Calculated properties

At the HSE06 hybrid DFT level, Ca6In2O in Fm-3m (biaxially strained by +1% in the (110) plane) shows a density of states N(E) averaged over approximately E_F ± 0.2 eV of 0.884 states/eV per atom, an E_strain of 1.291 meV per atom and a mean in-plane normal stress in the tension-positive convention of 0.732 GPa.
At the revTPSS level, La2Ni4GeSb3 in P-4m2 (remark: doubtful: it includes the strain energy of another functional's geometry) shows a formation energy of -0.8 eV atom⁻¹.
According to r2SCAN meta-GGA, CaIn2Bi in P4/mmm has a density of states N(E) averaged over approximately E_F ± 0.2 eV of 0.412 states/eV per atom.
According to PET-OMAD-S+D3(BJ) (machine-learned potential), ZnSb2Te in R3m has an elastic stiffness constant C44 of 25.01 GPa and a Hill-averaged Poisson ratio of 0.278.
At the PET-OMAD-S (machine-learned potential) level, Rb4CuAu3O8 in Cm (under an applied pressure of 1.5 GPa) shows an atomic volume of 20 A^3/atom.
According to GGA-PBEsol, Nb2Ni5Al in Pmmm has a calculated bandgap energy of 0.0 eV.
At the MS1 level, RuPtP in F-43m shows a formation energy of -0.5 eV atom⁻¹.
At the MS2 level, Mn2Ga3 in P-3m1 (biaxially strained by -1.2% in the (0001) plane) shows a calculated bandgap energy of 0.0 eV.
At the GGA-PBEsol level, CaIrGa6 in P4/mmm shows a formation energy of -0.4 eV atom⁻¹.
At the vdW-DF-cx level, Pt2Si in I4/mmm shows an elastic-constant Debye temperature T_D of 273.6 K.
According to HSE06 hybrid DFT, InCr4NiSe8 in F-43m (uniaxial strain ∥ [001]: +2.25%) (remark: doubtful) has a net magnetic moment μ of 0.8 μ_B/atom.
At the GGA-PBEsol level, Zr2MnRh in Cmmm shows an atomic volume of 16 A^3/atom.
At the PET-OMat-S (machine-learned potential) level, Cu2InBi2 in P21/m shows a formation energy of 0.1 eV atom⁻¹.
At the GGA-PBEsol level, V2PdSi2 in P4/mbm (-2.25% biaxial strain parallel to (001), zero out-of-plane strain) shows a density of states N(E) averaged over approximately E_F ± 0.2 eV of 0.793 states/eV per atom, an E_strain of 21.44 meV per atom and a mean in-plane normal stress in the tension-positive convention of -11.93 GPa.
At the r2SCAN meta-GGA level, SrCd3Al2 in P6/mmm shows a bulk modulus of 49 GPa.
According to GGA-PBEsol, Be2Ge2P3As in C2 (remark: doubtful) has a one-third of the trace of the high-frequency dielectric tensor of 11.33 and a zero-frequency electronic refractive index (directional average) of 3.366.
According to MVS, TlTeS in P21/c (remark: doubtful: so small a gap may close between the k-points) has an energy at which optical absorption first reaches 10 per micrometre of 1.996 eV, a spectral reflectance at 589 nm of 36.80 %, a refractive index at 589 nm of 3.973, a k at 589 nm of 0.642, a refractive index at 193 nm of 1.740 and a k at 193 nm of 1.673.
According to N12, TaW2Ga in Ama2 has an atomic volume of 16 A^3/atom.
According to r²SCAN+D4, MgZn5S4Se2 in P3m1 (at 3 GPa) has a m_e* of 0.19 mₑ.
According to MACE-MPA-0 (machine-learned potential), PbSnZn2Te4 in C2/m (remark: doubtful: it relaxed to a cell whose proportions differ from the given one's by over 8%; without LO-TO splitting) has an ω_max(Γ) of 127 1/cm.
According to DFT-LDA, InB2NSb2 in P3m1 has a density of states N(E) averaged over approximately E_F ± 0.2 eV of 0.078 states/eV per atom.
According to r2SCAN meta-GGA, Ru4Ni5Pt in Amm2 has a formation energy of 0.1 eV atom⁻¹.
According to DFT-LDA, Ca2Pd2Sn3Pb in Cm (remark: doubtful: it includes the strain energy of another functional's geometry) has a formation energy of -0.7 eV atom⁻¹.
According to GGA-PBEsol, Ta5Mn3 in P4/mmm (+1.5% uniaxial strain along [001]) has a density of states N(E) averaged over approximately E_F ± 0.2 eV of 0.376 states/eV per atom, an E_strain of 2.878 meV per atom and an applied uniaxial stress (σ > 0 for tension) of 4.203 GPa.